Simulation summary

| Crystal | Symmetry | System | Theory | Result |
|---|---|---|---|---|
| Tl5CuY | P4/mmm, tetragonal | - | HSEsol | electronic density of states near the Fermi level (within about 0.2 eV) 0.398 states/eV per atom |
| V2HfN | P4/nmm, tetragonal | - | DFT-PBEsol | electronic density of states near the Fermi level (within about 0.2 eV) 0.822 states/eV per atom |
| ZnCuPdLa | R3m, rhombohedral | - | r²SCAN+D3(BJ)-ATM+SOC | electronic density of states near the Fermi level (within about 0.2 eV) 0.573 states/eV per atom; mean carrier speed at the Fermi energy 5.143 10⁵ m/s |
| V2NbC2 | R-3m, rhombohedral | - | OFR2 | electronic density of states near the Fermi level (within about 0.2 eV) 0.516 states/eV per atom |
| Ni4TeS3 | Pm | on the lattice of Be4TeS3 | optB86b-vdW | electronic density of states near the Fermi level (within about 0.2 eV) 0.790 states/eV per atom |
| AlCu5 | F-43m, cubic | fixed Cu5Sn cell | r²SCAN+SOC | electronic density of states near the Fermi level (within about 0.2 eV) 0.430 states/eV per atom |
| YZn5 | F-43m | - | WC | electronic density of states near the Fermi level (within about 0.2 eV) 0.386 states/eV per atom |
| BiAg3S4 | I-42m, tetragonal | - | DFT-r2SCAN | electronic density of states near the Fermi level (within about 0.2 eV) 0.415 states/eV per atom |
| Nb2PdC | R-3m | - | DFT-HSE06 | electronic density of states near the Fermi level (within about 0.2 eV) 0.555 states/eV per atom; mean carrier speed at the Fermi energy 5.262 10⁵ m/s |
| YAgAs | P-6m2 | - | DFT-PBEsol | electronic density of states near the Fermi level (within about 0.2 eV) 0.546 states/eV per atom; mean carrier speed at the Fermi energy 4.530 10⁵ m/s; isotropic shear modulus μ (Hill approximation) 39.35 GPa; Hill-averaged Young's modulus 103.3 GPa; c11 166.9 GPa; c12 112.7 GPa |
| MoTa4 | R-3m, rhombohedral | under uniaxial strain of +1.5% in the [11-20] direction | DFT-HSE06 | electronic density of states near the Fermi level (within about 0.2 eV) 0.844 states/eV per atom; strain energy 2.184 meV/atom; uniaxial normal stress (compression negative) 2.794 GPa |
| MgZnIn | F-43m | - | DFT (LDA) | electronic density of states near the Fermi level (within about 0.2 eV) 0.324 states/eV per atom; mean carrier speed at the Fermi energy 10.90 10⁵ m/s; isotropic shear modulus μ (Hill approximation) 30.48 GPa; Hill-averaged Young's modulus 77.83 GPa; c11 92.54 GPa; c12 40.84 GPa |